Crystal, Space group, Case, Method, Remark, Result
SnGe3, Cm, "P substituting for Ge (site 4 of 12), 1 in 36", PET-OMat-S (machine-learned potential), -, substitution energy 0.4 eV
Fe-Pt-Pd-Ni compound Fe5PtPdNi3, P4mm, "(110) slab, 3.7 Å film", PBEsol+SOC, -, net magnetic moment μ 1.8 μB per atom
VMo3S5Se3, P3m1, "neutral Se vacancy (site 2 of 3), 36-atom cell", HSE06+D3(BJ), -, electronic DOS in a window of about ±0.4 eV centered on the Fermi energy 0.048 states/eV per atom; electron spin polarization in an energy window around E_F 6.86 %; M_tot per cell 3.033 μB; highest spin moment of any atom 1.128 μB
gold gallium sulfide (AuGaS2), R-3m, "(11-20) slab, 5.4 Å film", SevenNet-0 (machine-learned potential), doubtful: the cell's symmetry or starting geometry may have kept it from a lower structure, γ_surf 0.3 J/m2
indium aluminum oxide (InAlO3), R3c, "(11-20) slab, 5.1 Å film", HISS, -, theoretical smallest valence-to-conduction band gap at the same k-point 4.026 eV
MoPd4, R-3m, "neutral Pd-on-Mo antisite, 35-atom cell, Pd-rich", DFT-PBEsol, -, E_f -0.6 eV
TiPtSTe3, P3m1, "N substituting for S, 1 in 4", DFT (LDA), doubtful: it includes the strain energy of another functional's geometry, substitution energy 0.1 eV
tantalum telluride (TaTe4), C2/c, "Rh incorporated on the Ta sublattice, 1 in 6", DFT-PBEsol, doubtful, substitution energy 1.9 eV